Calculated properties

- [Zn(H2O)6]²⁺(aq) + C5H5N(aq) ⇌ [Zn(C5H5N)(H2O)5]²⁺(aq) + H2O, ligand, in any protonation state: pyridine: ωB97M-V/SMD//B3LYP-D4 with 12 explicit outer waters plus a DLPNO-CCSD(T) correction found without them (remark: the same calculation in ωB97M-V/SMD missed its lab check; the method's mean absolute error on like measurements is 2.3 log units) log10 of the association constant at 25 °C 3.6
- the gas-phase reaction Ge(NMe2)3(OH) → Ge(NMe2)3 + OH: a collision-limit estimate on r²SCAN-D4//PBE0-D3(BJ) (remark: not checked against measurements) log10 of the upper limit to the high-pressure-limit rate constant (s⁻¹) at 200 °C -25.9, log10 of the upper limit to the high-pressure-limit rate constant (s⁻¹) at 300 °C -18.2, log10 of the upper limit to the high-pressure-limit rate constant (s⁻¹) at 400 °C -12.9
- the reaction CCHO* → HCO* + C* on Ru(0001): rev-vdW-DF2 (remark: this method missed its lab check) forward activation barrier from the adsorbed reactant 0.55 eV
- baddeleyite-type HfO2, Rh interstitial (Rh_i), charge +1, atom: Rh with 4 O at 2.04 Å and 2 Hf at 2.51 Å, part of the defect: r²SCAN ΔSCF (remark: such values missed their lab check, which had only other elements) ΔEB(Rh 3d) relative to Rh_Hf (q = -1) -1.29 eV, initial-state contribution to the Rh 3d core-level shift relative to substitutional Rh on the Hf site in charge state -1 -1.16 eV, final-state screening term in ΔEB(Rh 3d) relative to Rh_Hf(q = -1) -0.13 eV
- Lu5In3 (space group P63/mcm, No. 193), r2SCAN structure: r²SCAN + Boltzmann transport with a constant mean free path (remark: this method missed its lab check; a lower, magnetic state may exist; the bands' parts of the mean Hall coefficient nearly cancel, so unequal scattering could change even its sign) effective carrier density derived from the magnitude of the averaged Hall coefficient at 295 K 2.28 ×10²² cm⁻³, Hall mobility per nm of mean free path at 295 K 1.08 cm2/V·s
- perovskite SrTiO3 with 1 Ca for Ti and 1 O vacancy in 8 formula units, lowest arrangement found, stress-free, space group P1, pseudocubic axes a ≤ b ≤ c: LDA (remark: not checked against measurements; the cell is polar, so this may be a frozen ferroelectric's response; omits the quantum motion that keeps real SrTiO3 non-polar; includes local shifts around the defects) ionic contribution to the polarization based on formal charges 9.8 μC cm⁻²
- wurtzite GaN(0001) film sandwiched between two Pt(111) electrodes under short-circuit boundary conditions, 8 cation planes thick, fcc Pt strained to fit the film, abrupt single-domain model: LDA on r²SCAN+rVV10 geometries (remark: the same calculation in HSE06 missed its lab check; in GaN, electron barriers came out too high and hole barriers too low) n-type SBH (polarization away from the interface) 1.21 eV, electron barrier Φe at the interface with positive bound polarization charge 1.27 eV, hole SBH at the interface on the tail side of the polarization vector 0.76 eV, p-type Schottky barrier with polarisation pointing towards the interface 0.70 eV
- alpha-quartz SiO2, B–C defect pair (B_Si–C_O), charge -1, spin 1, about C1 symmetry: HSE (remark: such values missed their lab check; not corrected for spin contamination) spin-spin contribution to the zero-field splitting D 23365 MHz, unsigned ZFS E value (electron spin dipolar term only) 159 MHz
- Al, Ge at a substitutional site (Ge_Al): GGA-PBEsol (remark: this method missed its lab check) ΔE^f (hydrostatic, ΔV/V0 = -1.5%) 14 meV, ΔE^f (hydrostatic, ΔV/V0 = +1.5%) -14 meV, change in defect formation energy at -2% biaxial strain in the (111) plane 20 meV, change in defect formation energy at +2% biaxial strain in the (111) plane -20 meV, ΔEf at -1% strain under uniaxial stress along [100] 3 meV, ΔEf at +1% strain under uniaxial stress along [100] -2 meV
- an isolated pair of neutral Zr and Pt atoms, lowest electronic state found, head-on collision, by centre-of-mass energy: scalar-relativistic PBE0 (remark: not checked against measurements; lacks spin-orbit coupling, which matters here) distance of closest approach r0 at E = 1 eV 1.740 Å, distance of closest approach r0 at E = 3 eV 1.691 Å, distance of closest approach r0 at E = 10 eV 1.576 Å, distance of closest approach r0 at E = 30 eV 1.408 Å, distance of closest approach r0 at E = 100 eV 1.175 Å
- Cd–Bi pair (neutral atoms, isolated), lowest electronic state found, spin-unrestricted: scalar-relativistic r²SCAN N↑ − N↓ at 0.4 Å separation 1, N↑ − N↓ at 0.45 Å separation 1, N↑ − N↓ at 0.5 Å separation 1, N↑ − N↓ at 0.7 Å separation 1, N↑ − N↓ at 0.8 Å separation 1, N↑ − N↓ at 0.9 Å separation 1
- amorphous InGaZnO4 (a-InGaZnO4), O atom (neighbours Ga at 1.82 Å (which has 5 O), Zn at 1.94 Å (4 O), In at 2.09 Å (5 O); 2.69 Å from the defect) at an O vacancy holding one H (charge -1; as H on metal; the missing O was bonded to 2 In and 2 Zn; nearest metals Zn at 1.6 Å, Zn at 2.2 Å, In at 2.3 Å, In at 2.6 Å and Zn at 3.1 Å): r²SCAN (remark: such values missed their lab check; a learned potential made the glass; it may ionize in a larger cell; metals trap two of the electrons, and in HSE06 such forms are almost never as stable as charge +1; includes a lasting rearrangement of the glass) ¹⁷O quadrupole coupling constant (C_Q) 5.60 MHz, quadrupolar asymmetry parameter ηQ 0.38